Simulation summary

r2SCAN0 predicts that Ca<sub>2</sub>BiO<sub>2</sub>(AsO<sub>4</sub>) in Cmc2<sub>1</sub> has a net magnetization of 0.00 μB per atom.

HSE06 hybrid DFT gives ScAsTe in Pnma a net magnetization of 0.00 μB per atom.

r2SCAN meta-GGA predicts that TbPd5Sn in P4/mmm (remark: 4f moments left out) has a net magnetization of 0.00 μB per atom.

r2SCAN meta-GGA predicts that Dy2B4O9 in P-1 (remark: 4f moments left out) has a net magnetization of 0.00 μB per atom.

DFT (PBEsol) predicts that Ta<sub>5</sub>Mo<sub>4</sub>Co in P4/mmm has a net magnetization of 0.00 μB per atom.

r2SCAN meta-GGA predicts that Pd<sub>2</sub>Si in I4/mmm has a net magnetization of 0.00 μB per atom.

r2SCAN meta-GGA predicts that Rb<sub>2</sub>Bi<sub>4</sub>Se<sub>7</sub> in P2<sub>1</sub>/m has a net magnetization of 0.00 μB per atom.

r2SCAN meta-GGA predicts that BaBiO<sub>2</sub>(NO<sub>3</sub>) in Cm has a net magnetization of 0.00 μB per atom.

r2SCAN meta-GGA gives AlTa<sub>2</sub>O<sub>6</sub> in P4<sub>2</sub>/mnm a net magnetization of 0.00 μB per atom.

HSE06+D3 gives Cu2BeGeTe4 in I-4 a net magnetization of 0.00 μB per atom.

r2SCAN+rVV10 predicts that Na<sub>3</sub>Mg<sub>2</sub>SbS<sub>6</sub> in C2/m has a net magnetization of 0.00 μB per atom.

r2SCAN+rVV10 predicts that Na<sub>2</sub>InBi<sub>2</sub> in C2/m has a net magnetization of 0.00 μB per atom.

r2SCAN meta-GGA predicts that VSi<sub>23</sub>O<sub>48</sub> in P1 (remark: the magnetic order is undecided) has a net magnetization of 0.01 μB per atom.

HSE06 hybrid DFT gives RbAg15Ga16Se24S8 in P1 a net magnetization of 0.00 μB per atom.

r2SCAN+rVV10 predicts that ordered TlSe<sub>0.5</sub>S<sub>0.5</sub> in Fmmm has a net magnetization of 0.00 μB per atom.

r2SCAN+rVV10 predicts that CuCd<sub>4</sub>Se<sub>5</sub> in I-4m2 (remark: the magnetic order is undecided) has a net magnetization of 0.00 μB per atom.